Calculated properties

compound  case  method  ECN(Hf)  mean interatomic distance from Hf to its bonded neighbors [Å]  ECN(O)  mean interatomic distance from O to its bonded neighbors [Å]
P21/c HfO2  clamped to the polar phase's (101) plane at +2% biaxial strain, in its own lowest orientation  r²SCAN+rVV10  6.7  2.108  3.4  2.105